[r2SCAN] L21 AlVNi2, neutral vacancy on the nickel sublattice (v_{Ni}): net moment change per monovacancy (ΔM_vac) = 0.00 Bohr magnetons
[r2SCAN] Ni2Ge3O8 (C2/m, #12), neutral vacancy on the oxygen sublattice (VO): net moment change per monovacancy (ΔM_vac) = 0.00 Bohr magnetons